Calculated properties

Cl/Si(100), coverage 8.5 Cl nm⁻², adsorbed on the clean p(2×2) buckled-dimer reconstruction, removal of one surface atom as SiCl3(g), 1.18 nm² cell / r²SCAN+rVV10 (remark: not checked against measurements; a rebuilt layer, which a real surface needn't reach; an upper bound) / ΔE_removal at the most favorable site found, with any ligands drawn from the surface 2.82 eV